Calculated properties

Formula  Symmetry  System  Functional  Remark  Result
TiCrTa2O8  Imm2  -  r2SCAN meta-GGA  -  mean bond length at the Ti site for 6-fold coordination 2.030 Å
tetragonal Si3CGe2  I-4m2  neutral missing Si atom (VSi) (next to 2 Ge and 2 Si), 30-atom cell, from the pure elements  DFT (PBE)  doubtful: it includes the strain energy of another functional's geometry  E_f 0.36 eV
rhombohedral Pb5Se4Te(11-20) surface  R-3m  8.7 Å film  DFT-LDA  doubtful: it includes the strain energy of another functional's geometry  γ_surf 0.42 J/m²
WMoGe2Si2  Cm  neutral Si vacancy (next to 5 Ge, 3 Mo and 2 W), 36-atom cell  DFT (PBE)  -  average DOS within approximately ±0.4 eV of the Fermi level 0.332 states/eV per atom